When NpLi2GeSe4 (No. 10) is calculated with r2SCAN, the electron effective mass is 7.20 mₑ.